Computed values

Crystal & System & Method & Result \\
\hline
gaseous ZrCl3(Me-amd)⁻ & doublet, anion of: trichloro(N,N'-dimethylacetamidinato)zirconium & ωB97X-D3(BJ) & largest Cl-Zr-N angle 134 degrees; N-Zr-N angle 60 degrees \\
gaseous ZrCl3(NMe2)⁻ & doublet, anion of: trichloro(dimethylamido)zirconium & ωB97X-D3(BJ) & largest Cl-Zr-N angle 128 degrees \\
gaseous ZrCl3(NEt2) & name: trichloro(diethylamido)zirconium & ωB97X-D3(BJ) & largest Cl-Zr-N angle 108 degrees \\